M-phase (P21/c) Hf0.5Zr0.5O2 (001) film with 8 layers of metal ions and vacuum on both sides, Hf and Zr in alternate planes, with 2 H2O taken up on each face per 27 Å² cell / r2SCAN+rVV10 (remark: not checked against measurements; sensitive to the arrangement of H) / average Bader charge per cation in cation layer 7 from the higher-E_vac surface 2.66 e / average Bader charge per cation in cation layer 8 from the higher-E_vac surface 2.66 e
Pca2_1 ZrO2 (101) slab in vacuum (8 cation layers), polar axis c, with 2 H2O taken up on each face per 37 Å² cell / r2SCAN+rVV10 (remark: not checked against measurements; it may have no barrier to the lower form; only metastable) / average Bader charge on the cations of cation plane 7, counting from the surface with positive polarization charge 2.68 e / average Bader charge on the cations of cation plane 8, counting from the surface with positive polarization charge 2.67 e
Pca2_1 HfO2 (011) slab in vacuum (8 cation layers), polar axis c, at +1.5% biaxial strain, bare / r2SCAN+rVV10 (remark: not checked against measurements; it may have no barrier to the lower form; only metastable) / average Bader charge on the cations of cation plane 7, counting from the surface with positive polarization charge 2.64 e / average Bader charge on the cations of cation plane 8, counting from the surface with positive polarization charge 2.60 e